DFT results

cubic ScCoSb [F$\bar{4}$3m] by r2SCAN meta-GGA → spin polarization P of the electric current (P < 0 for minority spin) 0.00 %, smallest principal plasma frequency 3.05 eV, ω$_p$ (maximum over directions) 3.05 eV, resistivity × mean free path (ρλ) 14.9 10⁻¹⁶ Ω m², ρ × λ (best axis) 14.9 10⁻¹⁶ Ω m², resistivity times electron mean free path along the axis where the product is largest 14.9 10⁻¹⁶ Ω m²
cubic Hf$_3$P$_4$ [I$\bar{4}$3d] by r2SCAN meta-GGA → net spin moment 0.00 μ_B/atom
monoclinic HgIn$_4$S$_6$ [C2/m] by r2SCAN+rVV10 → average volume per atom 21.9 Å³/atom
trigonal Be$_3$AlN$_3$ [P$\bar{3}$1m] by HSE06 hybrid DFT → net spin moment 0.00 μ_B/atom